(Al, P) co-doped monoclinic Hf0.5Zr0.5O2 (P21/c) with 3.12% Al and 3.12% P on the cation sites, stress-free, one quasi-random Hf15Zr15AlPO64 cell
functional: DFT-HSE06
tr(ε^S)/3 (static, relative): 18.4
smallest eigenvalue of the static εr tensor at zero strain change: 15.5
intermediate principal static dielectric constant at constant strain: 19.1
highest principal static relative permittivity at constant strain: 20.7

InAl3As4 (P-43m), Li on Al's site, an ordered alloy
functional: DD-RSH-CAM
remark: this charge state isn't settled
nearest-neighbor Li-Al distance (charge state +4): 2.65 Å
off-centre displacement of the Li atom at charge +4: 2.46 Å
nearest-neighbor Li-As distance (charge state +1): 2.53 Å
off-centre displacement of the Li atom at charge +1: 0.15 Å

ZrO2 in the polar orthorhombic Pca2_1 structure with Mg replacing 3.12% of the cations and O vacancies on 1.56% (compensating) and 3.12% (uncompensated) of the O sites, stress-free, one quasi-random Zr31MgO61 cell, uniform polarization reversal with oxygen crossing the cation planes, through Pbcm
functional: r2SCAN+rVV10
remark: this method missed its lab check; real films switch at far lower fields
Ec,int from the path's maximum slope, forward direction: 12.4 MV/cm
intrinsic coercive field from the maximum slope of the switching path, backward: 11.9 MV/cm

monoclinic ZrO2 (P21/c), Cl on O's site next to Sc on Zr's site, charge +1, spin 1/2, on the O site with 3 Zr at a mean 2.09 Å, about C1 symmetry, nucleus: Sc with 6 O at 2.01 to 2.30 Å and 1 Cl at 2.41 Å, part of the defect, 2.3 Å from the atom with the most spin
functional: DD-PBE0 on HSE06 geometries
remark: not checked against measurements; this charge is never the stable one; the sign means little, as η is near 1
nuclear quadrupole coupling constant of ⁴⁵Sc: 18.4 MHz